First-principles data

Within DFT (PBEsol), hcp Pt (P6₃/mmc) is found to have a density of states within about 0.2 eV of the Fermi level of 1.880 states/eV per atom and a mean Fermi velocity of 3.778 10⁵ m/s. Ti₂VMoN₂ (Imm2) was studied in DFT (PBEsol), where its density of states within about 0.2 eV of the Fermi level equals 0.744 states/eV per atom.